formula; symmetry; case; method; remark; result
orthorhombic HfNb2VO8; Cmmm; uniaxial strain ∥ [001]: -0.8%; SevenNet-l3i5 (machine-learned potential); -; "energy relative to the unstrained cell 0.631 meV/atom; uniaxial stress, positive in tension -2.055 GPa"
tetragonal ZrO2; -; -4.5% (100) biaxial strain; PET-MAD-S 1.6 (machine-learned potential); -; "energy relative to the unstrained cell 48.61 meV/atom; mean in-plane stress, positive in tension -16.65 GPa"
hexagonal Ni6As2P; P-6; +2.25% biaxial strain parallel to (0001), zero out-of-plane strain; SevenNet-l3i5 (machine-learned potential); -; "energy relative to the unstrained cell 13.15 meV/atom; mean in-plane stress, positive in tension 7.173 GPa"
brizziite (NaSbO3); -; -0.5% (0001) biaxial strain; DFT-PBEsol; -; "energy relative to the unstrained cell 0.691 meV/atom; mean in-plane stress, positive in tension -1.437 GPa"
rhombohedral SnSi11; R3; +1.5% (0001) biaxial strain; DFT (LDA); -; "energy relative to the unstrained cell 6.079 meV/atom; mean in-plane stress, positive in tension 3.073 GPa"
WNbS3Se; -; two-dimensional crystal, uniaxially strained in-plane by +1.5%, normal to a shortest lattice vector; PET-OMat-S (machine-learned potential); -; "energy relative to the unstrained cell 1.973 meV/atom; uniaxial stress, positive in tension 1.357 N/m"
Mg2InGa3O8; R-3m; +1.6% biaxial strain in the (0001) plane, other dimensions held; DFT-PBEsol; -; "energy relative to the unstrained cell 6.148 meV/atom; mean in-plane stress, positive in tension 5.797 GPa"
orthorhombic Co3Pd; Imm2; uniaxial strain ∥ [100]: -1%; MEAM (force field); -; "energy relative to the unstrained cell 1.171 meV/atom; uniaxial stress, positive in tension -3.059 GPa"
WC-type MoP; -; uniaxial strain ∥ [0001]: +0.8%; PET-OMAD-S (machine-learned potential); -; "energy relative to the unstrained cell 0.766 meV/atom; uniaxial stress, positive in tension 2.155 GPa"
triclinic Al5InAs3P3; P1; uniaxial strain ∥ [100]: +2.4%; SevenNet-0+D3(BJ) (machine-learned potential); -; "energy relative to the unstrained cell 3.694 meV/atom; uniaxial stress, positive in tension 2.245 GPa"
hcp Cu; -; +1.5% (10-10) biaxial strain; GFN1-xTB (tight binding); -; "energy relative to the unstrained cell 1.932 meV/atom; mean in-plane stress, positive in tension 1.283 GPa"
hcp Ru; P63/mmc; -1% biaxial strain in the (0001) plane; CHGNet 0.3.0 (machine-learned potential); -; "energy relative to the unstrained cell 2.689 meV/atom; mean in-plane stress, positive in tension -3.195 GPa"
hexagonal ordered W0.5Mo0.5SeTe; P-6m2; +1.2% (0001) biaxial strain; r2SCAN+rVV10; doubtful: it includes the strain energy of another functional's geometry; energy relative to the unstrained cell -3.962 meV/atom
trigonal ordered W0.5Mo0.5S1.5Te0.5; P3m1; +2% (0001) biaxial strain; PET-OMat-S+D3(BJ) (machine-learned potential); -; "energy relative to the unstrained cell 10.78 meV/atom; mean in-plane stress, positive in tension 4.468 GPa"
orthorhombic In7P6As; Imm2; uniaxial strain ∥ [001]: -0.5%; DFT-PBE; -; "energy relative to the unstrained cell 0.138 meV/atom; uniaxial stress, positive in tension -0.297 GPa"
tetragonal Nb2SiC; P4/mmm; +1% (001) biaxial strain; MACE-MPA-0 (machine-learned potential); -; "energy relative to the unstrained cell 4.392 meV/atom; mean in-plane stress, positive in tension 4.905 GPa"
B2 MnRh; -; +2% (001) biaxial strain; MACE-MPA-0 (machine-learned potential); -; "energy relative to the unstrained cell 8.163 meV/atom; mean in-plane stress, positive in tension 4.679 GPa"
Pt6ZnSn; P4/mmm; +2.4% uniaxial strain along [001]; PET-OMat-S (machine-learned potential); -; "energy relative to the unstrained cell 2.647 meV/atom; uniaxial stress, positive in tension 2.340 GPa"
cubic Mn3Ga; Fm-3m; uniaxial strain ∥ [110]: +1.5%; MACE-MPA-0 (machine-learned potential); -; "energy relative to the unstrained cell 1.258 meV/atom; uniaxial stress, positive in tension 2.257 GPa"
GaN; -; +2.4% (11-20) biaxial strain; DFT-PBEsol; -; energy relative to the unstrained cell 14.17 meV/atom
orthorhombic ordered Sn0.5Ge0.5S1.5Se0.5; Ima2; +3% biaxial strain parallel to (001), zero out-of-plane strain; DFT-PBE; -; "energy relative to the unstrained cell 11.64 meV/atom; mean in-plane stress, positive in tension 2.440 GPa"
rhombohedral InGaNAs; R3m; +2% (11-20) biaxial strain; DFT-PBEsol; doubtful; energy relative to the unstrained cell 4.566 meV/atom
TiVN2; Pmm2; +2% biaxial strain in the (010) plane, other dimensions held; PET-MAD-S 1.6 (machine-learned potential); -; "energy relative to the unstrained cell 16.01 meV/atom; mean in-plane stress, positive in tension 14.04 GPa"
trigonal ordered In0.5Ga0.5Sb; P3m1; uniaxial strain ∥ [11-20]: +2%; PET-OMat-S (machine-learned potential); -; "energy relative to the unstrained cell 2.105 meV/atom; uniaxial stress, positive in tension 1.035 GPa"
cubic Tl3VSe4; I-43m; -4.5% (001) biaxial strain; DFT (LDA); -; "energy relative to the unstrained cell 24.59 meV/atom; mean in-plane stress, positive in tension -3.424 GPa"
orthorhombic ordered Sn0.125Si0.375Ge0.5; Amm2; ε = +2.4% along [010], all other strain components zero; MACE-MPA-0 (machine-learned potential); -; "energy relative to the unstrained cell 4.509 meV/atom; uniaxial stress, positive in tension 2.483 GPa"
triclinic Na4CuPdF8; P-1; +2.4% biaxial strain parallel to (001), zero out-of-plane strain; MACE-MPA-0+D3(BJ) (machine-learned potential); -; "energy relative to the unstrained cell 4.144 meV/atom; mean in-plane stress, positive in tension 1.980 GPa"
tetragonal ordered Hf0.5Zr0.5GeO4; I-4m2; -4.5% (001) biaxial strain; DFT-PBEsol; -; "energy relative to the unstrained cell 60.67 meV/atom; mean in-plane stress, positive in tension -19.40 GPa"
orthorhombic TaWMo; Fmm2; +1.5% (001) biaxial strain; EAM (force field); -; "energy relative to the unstrained cell 9.416 meV/atom; mean in-plane stress, positive in tension 5.954 GPa"
trigonal ordered In0.5Ga0.5Se0.75Te0.25; P3m1; -4.5% (0001) biaxial strain; PET-OMat-S+D3(BJ) (machine-learned potential); -; "energy relative to the unstrained cell 29.81 meV/atom; mean in-plane stress, positive in tension -3.909 GPa"
tetragonal ordered Hf0.5Zr0.5O2; P-4m2; [110], [001] shear strain component = +1.12%; SevenNet-0+D3(BJ) (machine-learned potential); -; "energy relative to the unstrained cell 0.049 meV/atom; shear stress 0.130 GPa"
cubic LaAlO3; Pm-3m; -1.5% uniaxial strain along [110]; PBE+D3(BJ); -; "energy relative to the unstrained cell 2.813 meV/atom; uniaxial stress, positive in tension -5.577 GPa"